compound	symmetry	theory	remark	result
ZrNiGe	Pnma	r2SCAN meta-GGA	-	elongation of the equilibrium shape 1.04; flatness of the equilibrium shape 1.06; share of the equilibrium shape on its main form of face 20 %; mean surface energy of the equilibrium shape 1.94 J/m²; formation energy of a 5 nm particle -0.585 eV per atom; sphericity of the equilibrium shape 0.95
PdBi	P63/mmc	r2SCAN+rVV10	with most of the surface rearranged	elongation of the equilibrium shape 1.04; flatness of the equilibrium shape 1; share of the equilibrium shape on its main form of face 56 %; mean surface energy of the equilibrium shape 0.905 J/m²; formation energy of a 5 nm particle -0.148 eV per atom; sphericity of the equilibrium shape 0.95
Fe-Ni compound Fe7Ni5	Cmmm, no. 65	r2SCAN meta-GGA	-	elongation of the equilibrium shape 1.02; flatness of the equilibrium shape 1.02; share of the equilibrium shape on its main form of face 23 %; mean surface energy of the equilibrium shape 2.37 J/m²; formation energy of a 5 nm particle 0.176 eV per atom; sphericity of the equilibrium shape 0.95
ZnNiO2 (zinc nickel oxide)	R-3m, no. 166	r2SCAN+U	-	elongation of the equilibrium shape 1; flatness of the equilibrium shape 1.001; share of the equilibrium shape on its main form of face 100 %; mean surface energy of the equilibrium shape 0.98 J/m²; formation energy of a 5 nm particle -1.325 eV per atom; sphericity of the equilibrium shape 0.81
La-Ir-Sn compound La2Ir2Sn	C2/c, no. 15	r2SCAN+rVV10	-	elongation of the equilibrium shape 1.07; flatness of the equilibrium shape 1.033; share of the equilibrium shape on its main form of face 19 %; mean surface energy of the equilibrium shape 1.27 J/m²; formation energy of a 5 nm particle -0.619 eV per atom; sphericity of the equilibrium shape 0.95
Ni3TeSe	P2_1/m, no. 11	r2SCAN+rVV10	with most of the surface rearranged	elongation of the equilibrium shape 1.1; flatness of the equilibrium shape 1.53; share of the equilibrium shape on its main form of face 36 %; mean surface energy of the equilibrium shape 0.697 J/m²; formation energy of a 5 nm particle -0.080 eV per atom
Ca3SnTe4 (calcium tin telluride)	P4/mmm, no. 123	r2SCAN+rVV10	-	elongation of the equilibrium shape 1; flatness of the equilibrium shape 1.06; share of the equilibrium shape on its main form of face 58 %; mean surface energy of the equilibrium shape 0.416 J/m²; formation energy of a 5 nm particle -1.383 eV per atom; sphericity of the equilibrium shape 0.82
La-Mg-Bi compound La3MgBi5	P6_3/mcm, no. 193	r2SCAN+rVV10	-	elongation of the equilibrium shape 1.13; flatness of the equilibrium shape 1; share of the equilibrium shape on its main form of face 51 %; mean surface energy of the equilibrium shape 0.70 J/m²; formation energy of a 5 nm particle -0.729 eV per atom; sphericity of the equilibrium shape 0.94
ZrTi5N4	C2/m	r2SCAN meta-GGA	-	elongation of the equilibrium shape 1.01; flatness of the equilibrium shape 1.02; share of the equilibrium shape on its main form of face 65 %; mean surface energy of the equilibrium shape 1.704 J/m²; formation energy of a 5 nm particle -1.400 eV per atom; sphericity of the equilibrium shape 0.81
LiSc3Te4 (lithium scandium telluride)	I4/mmm, no. 139	r2SCAN+rVV10	-	elongation of the equilibrium shape 1; flatness of the equilibrium shape 1.01; mean surface energy of the equilibrium shape 0.503 J/m²; formation energy of a 5 nm particle -1.228 eV per atom; sphericity of the equilibrium shape 0.81
Zr2Ir	I4/mcm	r2SCAN meta-GGA	-	elongation of the equilibrium shape 1.06; flatness of the equilibrium shape 1; share of the equilibrium shape on its main form of face 35 %; mean surface energy of the equilibrium shape 1.909 J/m²; formation energy of a 5 nm particle -0.432 eV per atom; sphericity of the equilibrium shape 0.97
Heusler SnVCo2	-	r2SCAN meta-GGA	-	elongation of the equilibrium shape 1; flatness of the equilibrium shape 1; mean surface energy of the equilibrium shape 1.924 J/m²; formation energy of a 5 nm particle 0.121 eV per atom; sphericity of the equilibrium shape 0.96